Calculations on an O atom (neighbours Ga at 1.81 Å (which has 4 O), Zn at 1.99 Å (4 O), Zn at 2.05 Å (4 O), Zn at 2.06 Å (3 O); 2.8 Å from the defect) at an O vacancy holding one H (charge +1; as H on metal; the missing O was bonded to 1 Ga and 2 Zn; nearest metals Ga at 1.9 Å, Zn at 2.1 Å, Zn at 2.2 Å, Zn at 3.0 Å and Ga at 3.0 Å) in a-InGaZnO4 at a low density of 5.24 g/cm³ with r2SCAN ΔSCF (remark: not checked against measurements; a learned potential made the glass; includes a lasting rearrangement of the glass; without the cell's charged background, about 0.2 eV higher per unit of positive charge) yield an O 1s binding energy relative to the average for oxygen in the defect-free film of 0.94 eV.